Simulation summary

Li2MgTi3Sb2Te3 (R3m) | r2SCAN | atomic volume: 23 Å³/atom